* GaInS3 [Cm], (010) slab, 7.7 Å film: PBE+D3 electron affinity 4.43 eV
* wurtzite InN [P63mc], Cd substituting for In, 1 in 18: SevenNet-0 (machine-learned potential) substitution energy 1.36 eV
* RuW [R-3m], (11-20) slab, 8.3 Å film: DFT-PBEsol mean distance to the nearest neighbour 2.583 Å, distance between the film's outermost nuclei 6.567 Å, shortest distance between two atoms 2.553 Å
* WMoSe3Te [P3m1]: PET-OMAD-S+D3(BJ) (machine-learned potential) volume 19.8 Å³/atom
* InN5Sc2Y2 [I4/mmm], (110) slab, 7.1 Å film: r²SCAN+rVV10 (remark: doubtful: it includes the strain energy of another functional's geometry) surface energy 1.28 J/m2
* C4GeSi4Sn [P3m1], neutral vacant C site (VC) (site 3 of 4), 30-atom cell: DFT-PBEsol density of states within about 0.4 eV of the Fermi level 0.161 states/eV per atom
* alpha-PbO [P4/nmm]: LDA (VWN) theoretical band gap 1.26 eV; vs expt.: band gap = 1.92 eV (α-PbO litharge, tetragonal)
* As4Eu3P2Zn6 [C2/m]: DFT-PBEsol (remark: doubtful) density of states within about 0.4 eV of the Fermi level 0.541 states/eV per atom, spin polarisation near the Fermi level 75.20 %